Simulation summary

With HSE, we obtain for monoclinic Ga2 Ge1 Mg3 O8 in Cm a computed width of the largest electronic gap close to E_F of 4.024 eV and a computed energy of the lowest unoccupied state relative to the highest occupied state of 4.024 eV.
With r²SCAN, we obtain for monoclinic Al1 In3 Sc2 Te8 in C2/m a density ρ of 5.362 g/cm³, an average nearest-neighbor distance ⟨d_NN⟩ of 2.872 Å, a cell parameter a of 14.93 Å, a unit cell dimension b of 8.627 Å, a lattice constant c of 8.585 Å and a lattice angle β of the conventional cell of 123.9 deg.